Simulation summary

Crystal	Space group	System	Theory	Result
NbEuO₂N	No. 123	-	DFT-r2SCAN	largest local moment 6.69 μ_B; saturation magnetisation μ_0M_s 0.00 T; absolute spin polarisation at the Fermi level 0.0 %; ferromagnetic stabilization energy relative to the lowest competing magnetic order -10 meV per magnetic atom
Fe₂SrO₄	No. 216	transition: Curie	r²SCAN linear response, Monte Carlo	linear-response Curie temperature TC 1306 K
Mo₂AlTlO₈	No. 164	-	DFT-r2SCAN	net magnetization 0.0 μB per atom
AlMnSi	No. 38	-	DFT-PBE	mass per unit volume 4.97 g/cm³; energy relative to competing phases 40 meV atom⁻¹; E_coh 4.34 eV per atom; DOS at the Fermi level 0.07 per eV per atom
PdFeKF₆	No. 149	-	r²SCAN+U	ΔHf -2.3 eV per atom
K2TiAs2	Ibam	-	DFT-PBE	ΔHf -0.7 eV per atom
CuSe2Cl	P21/c	-	r²SCAN+rVV10	ΔHf -0.4 eV per atom
MnRa₂O₄	No. 44	-	r²SCAN+rVV10	ΔHf -2.6 eV per atom
TlScLi₂	No. 166	-	DFT-r2SCAN	net magnetization 0.0 μB per atom
Mg2RhGa	F-43m	-	DFT-r2SCAN	ΔHf -0.4 eV per atom
CsScCr2S5	C2/m	-	DFT-PBE	calculated band gap 0.8 eV
Mn₇NaO₁₂	No. 204	-	r²SCAN+U	largest local moment 3.42 μ_B; saturation magnetisation μ_0M_s 1.54 T; absolute spin polarisation at the Fermi level 100 %; ferromagnetic stabilization energy relative to the lowest competing magnetic order 36 meV per magnetic atom